Calculated properties

At the DD-RSH-CAM level, ordered Cd0.8Mg0.2S [I-4m2, no. 119] shows a calculated band gap of 3.0 eV.

According to HISS, La2TeSeH2 [P-6m2, no. 187] (using the Lu2TeSeH2 cell parameters) has a calculated band gap of 2.5 eV.

At the OFR2 level, Ga2CaSiP3N [Cm, no. 8] shows a calculated band gap of 0.5 eV.

According to DFT-PBEsol, Ag2Al2TeS3 [C2] has a calculated band gap of 1.4 eV.

According to DFT (r2SCAN), Sc4SbGaN2 [P-6m2, no. 187] has a calculated band gap of 0.0 eV.

At the HSE06+D3(BJ) level, AlCuCOCl4 [P-1, no. 2] (uniaxial strain ∥ [100]: -1%) (remark: doubtful: the cell may not be fully relaxed) shows a calculated band gap of 5.5 eV.

At the B3LYP level, HfSiC2 [Pmc21, no. 26] (under biaxial strain of -3.6% in the (001) plane) shows a calculated band gap of 1.4 eV.

According to HSE12+SOC, Nb4N2SnS [P-6m2, no. 187] (using the Nb4B2SnS cell parameters) has a calculated band gap of 0.0 eV.

At the GLLB-SC level, Sr3PCl3 [Pm-3m] shows a calculated band gap of 3.7 eV.

At the DD-r2SCANH level, ZnLiPO4 [I-4, no. 82] (uniaxial strain ∥ [100]: -0.5%) shows a calculated band gap of 8.7 eV.

According to AM05, BaTe [R3m, no. 160] has a calculated band gap of 1.6 eV.

According to GW (G₀W₀@HSE06), C2HgN2S2 [P21/c, no. 14] (using the C2HgN2Se2 cell parameters) has a calculated band gap of 5.4 eV.

At the hybrid DFT (HSE06) level, ordered PtSe0.5S0.5 [Fmmm, no. 69] (uniaxial strain ∥ [100]: -2.25%) (remark: doubtful: two programs disagree under PBEsol) shows a calculated band gap of 1.3 eV.

At the optB88-vdW level, ordered CdNSe1.5S1.5 [P1, no. 1] shows a calculated band gap of 0.0 eV.

At the TPSS level, NaLiV2S4 [P-3m1] (on the lattice of NaLiTa2S4) shows a calculated band gap of 0.2 eV.

At the r2SCAN0 level, Ba2YAg5S6 [C2/m] (-0.5% biaxial strain in the (010) plane) shows a calculated band gap of 3.0 eV.

According to hybrid DFT (HSE06), Ni6BSn2 [Fm-3m, no. 225] has a calculated band gap of 0.0 eV.

At the PBE0 level, Ga2SbBi [P-4m2, no. 115] (remark: doubtful: the run may have ended in a false, metastable or unconverged electronic or spin state) shows a calculated band gap of 0.0 eV.

According to hybrid DFT (HSE06), PtRu2Hf3 [P4/mmm, no. 123] has a calculated band gap of 0.0 eV.

At the r2SCANh level, wolframite-type MgWO4 [P2/c] (+2% biaxial strain in the (001) plane, other dimensions held) shows a calculated band gap of 4.7 eV. When unstrained MgWO4 (wolframite, P2/c) is measured, the band gap is 4.06 eV (direct, optical absorption).

According to SCAN+rVV10, SiPb [Ibam, no. 72] (using the SiSn cell parameters) has a calculated band gap of 0.0 eV.

At the r2SCAN-L level, Ir2CuAl [Fm-3m] shows a calculated band gap of 0.0 eV.

At the hybrid DFT (HSE06) level, bilayer nickelate Ni2La3O6 shows a calculated band gap of 0.0 eV.

At the MS-PBEl level, La6Te4SO [C2/m] (at 8 GPa) shows a calculated band gap of 0.0 eV.